[r2SCAN] TaPt₅Cu₂ (I4/mmm): bulk resistivity times mean free path along the axis where the product is largest = 20.5 ×10⁻¹⁶ Ω m²
[r2SCAN] Cr₂IrPt (Pmm2): bulk resistivity times mean free path along the axis where the product is largest = 15.3 ×10⁻¹⁶ Ω m²
[r2SCAN] ordered Hf₀.₅Zr₀.₅Ga (I4₁md): bulk resistivity times mean free path along the axis where the product is largest = 42.6 ×10⁻¹⁶ Ω m²
[r2SCAN] Ag₆Ga₅ (C2/m): bulk resistivity times mean free path along the axis where the product is largest = 19.1 ×10⁻¹⁶ Ω m²
[r2SCAN] Fe3Rh4Zn (Pmmm): bulk resistivity times mean free path along the axis where the product is largest = 25.6 ×10⁻¹⁶ Ω m², charge-current spin polarization Pj = 75 %
[r2SCAN] CaRuSb (P4/nmm): bulk resistivity times mean free path along the axis where the product is largest = 31.6 ×10⁻¹⁶ Ω m²
[r2SCAN] ZrPt₇Ge₂ (I4/mmm): bulk resistivity times mean free path along the axis where the product is largest = 22.2 ×10⁻¹⁶ Ω m²
[r2SCAN+rVV10] ordered BiAs₀.₅P₀.₅ (R3m): bulk resistivity times mean free path along the axis where the product is largest = 131 ×10⁻¹⁶ Ω m²